Task: estimate the r2SCAN meta-GGA result for substitutional Ta on the Nb site in amorphous NbN (sample mean, one value per site) (remark: a learned potential made the glass).
Answer: QB(Ta) 1.74 e, volume of the Bader basin of Ta 12.7 Å^3, magnetic moment on Ta 0 μB and distance from Ta to its nearest neighbor 2.12 angstrom